* a-InGaZnO4 (low density, 5.53 g/cc), Zn atom (neighbours O at 1.97, 1.99 and 2.02 Å; H at 1.63 Å; nearest metal Zn at 2.77 Å; 1.63 Å from the defect) at interstitial H (charge -1; as H on metal; nearest metals Zn at 1.6 Å, Zn at 1.7 Å, In at 2.3 Å, Ga at 3.3 Å and Zn at 3.5 Å): HSE06 on r2SCAN geometries (remark: such values missed their lab check; a learned potential made the glass; usually not the lowest form at this charge; the sign means little, as η is near 1) quadrupole coupling C_Q of ⁶⁷Zn -11.7 MHz, field-gradient asymmetry η 0.97
* amorphous SiO2 with 4.1 OH groups/nm², Cl atom (bonded to Hf; accepting an H bond from O; one of 4 alike) of intact adsorbed HfCl4, areal coverage of 0.69 per square nanometer: PBEsol ΔSCF on r2SCAN+rVV10 geometries (remark: its lab check passed, but had no case like this; one small patch, and a learned potential made the glass; the surface is metastable, as it has a lower form) core-level Cl 2p3/2 binding energy (from the vacuum level of the adsorbate-free surface, calibrated to one measured line) 204.16 eV